P4/mmm BaNb7O9(001)/I4/mcm CuAl2(110) stack
functional: r2SCAN+rVV10
work of separation: 1.40 J/m²
shortest distance across: 1.82 Å
contact potential: -3.42 eV

Pnma SrRuO3(100) on F-43m ZnS(110), fit 2
functional: r2SCAN+rVV10
remark: this method failed a lab check: work of separation
work of separation: 1.34 J/m²